Computed values

crystal  symmetry  functional  result
ScAlO3  P63cm  DFT-r2SCAN  ΔH_f -3.57 eV per atom
ScSi2 (scandium disilicide)  Cmcm  DFT-r2SCAN  magnetic moment 0.00 Bohr magnetons per atom
Zr2CO  C2/c  isotropic Eliashberg theory in r2SCAN  superconducting transition temperature from isotropic Eliashberg theory 2.6 K
delta-Sb2Te  -  r2SCAN+rVV10  shear modulus μ 23 GPa; Young's modulus E 58 GPa